At the PBE level, A15 V3Co shows a shear modulus μ of 112.1 GPa and a Young's modulus (Y) of 286 GPa.
At the r2SCAN level, Mg2BN2H (#44) shows a shear modulus μ of 27 GPa and a Young's modulus (Y) of 70 GPa.
According to r2SCAN, Y3HgGa5 intermetallic (#189) (spin-unpolarized) has a shear modulus μ of 50 GPa and a Young's modulus (Y) of 123 GPa.
At the r2SCAN level, yttrium titanium germanide (YTiGe) (#129) shows a shear modulus μ of 61 GPa and a Young's modulus (Y) of 149 GPa.
According to r2SCAN, cerium iron arsenide (CeFe4As12) (#204) (spin-unpolarized) has a shear modulus μ of 104 GPa and a Young's modulus (Y) of 247 GPa.
According to PBE, WIr intermetallic (#63) has a shear modulus μ of 77 GPa and a Young's modulus (Y) of 214 GPa.
According to PBE, Ni6SiAs2 (#189) has a shear modulus μ of 43 GPa and a Young's modulus (Y) of 119 GPa.
According to r2SCAN+rVV10, rubidium gold sulfide (RbAuS) (#11) has a shear modulus μ of 6 GPa and a Young's modulus (Y) of 15 GPa.